P4As (I4/mmm) | DFT-PBE | energy of formation: 0.38 eV per atom
Li2Au3Cl6 (C2/m) | DFT-PBE | energy of formation: -0.65 eV per atom